Compound, Space group, Case, Method, Remark, Result
monoclinic GePd5Pt3Si7, "Pm, No. 6", -, PET-MAD-S 1.6 (machine-learned potential), -, volume 15.0 Å³ per atom
AlGa2Ta, -, "(100)-oriented film, approx. thickness 8 Å, In instead of the outermost Al", optB86b-vdW, -, density of states within about 0.2 eV of the Fermi level 0.548 states/eV per atom
PPbTe3, -, two-dimensional crystal, DFT (LDA), -, electron affinity 4.42 eV
monoclinic O3SiZn, "C2/m, No. 12", -, MACE-MPA-0+D3(BJ) (machine-learned potential), -, shear modulus (Hill average) 50.42 GPa; Young's modulus (Hill average) 126.9 GPa; highest zone-centre vibration of the computed cell 838.0 cm⁻¹; Poisson's ratio (Hill average) 0.258; longitudinal speed of sound in a polycrystal 5.813 km/s; transverse speed of sound in a polycrystal 3.319 km/s
hexagonal Al6LuTh, "P-6m2, No. 187", -, DFT-r2SCAN, -, lattice constant a 6.363 Å; lattice constant c 4.565 Å
orthorhombic N2NbTa, "Cmc21, No. 36", "(110) facet, slab thickness = 12.3 Å", DFT-PBEsol, -, work function 3.04 eV
CaF2-type CoSi2, -, "(111) facet, slab thickness = 9.3 Å", PET-OMat-S (machine-learned potential), -, surface energy 1.28 J/m²
Bi4O4TeSe, Cmmm, -, PBE+D3, -, volume 20.0 Å³ per atom
monoclinic BiSb3Se4Te2, "Pm, No. 6", -, DFT-HSE06, -, calculated smallest direct gap 0.576 eV
hexagonal C4NbTa3, "P-6m2, No. 187", "neutral tantalum-site vacancy (site 2 of 2), 32-site supercell", DFT (LDA), doubtful, density of states within about 0.4 eV of the Fermi level 0.310 states/eV per atom
hexagonal Hg2La, "P6/mmm, No. 191", "(11-20) facet, slab thickness = 7.5 Å", DFT (LDA), -, calculated band gap 0.00 eV
cubic Hf6N8TiZr, "Fm-3m, No. 225", -, SCAN, doubtful: it includes the strain energy of another functional's geometry, energy of mixing from Hf3ZrN4 and Hf3TiN4 in the Pm-3m structure -1.872 meV/atom